{"formula": "tetragonal AlBiO3", "sg": "I4/mcm", "case": "on the lattice of InAlO3", "xc": "DFT-LDA", "hole mass (harmonic mean over directions) [m_e]": 1.069}
{"formula": "hexagonal close-packed lanthanum metal", "case": "started as hcp", "xc": "GGA-PBEsol", "density of states within about 0.2 eV of the Fermi level [states/eV per atom]": 1.824, "mean Fermi velocity [10⁵ m/s]": 3.588, "energy relative to the bcc structure [meV/atom]": -106.2}
{"formula": "orthorhombic hafnium titanate (HfTiO4)", "sg": "Pmmn", "xc": "GW (G0W0 from PBE)", "theoretical band gap [eV]": 3.75, "measured": "HfTiO4 (orthorhombic, Pbcn): optical gap = 3.42 eV (nanostructure, nanocrystalline sputtered film, allowed indirect transition, optical transmission)"}
{"formula": "hexagonal Ge2Ru3", "sg": "P-6m2", "xc": "r2SCAN+rVV10", "volume [Å³/atom]": 15.4}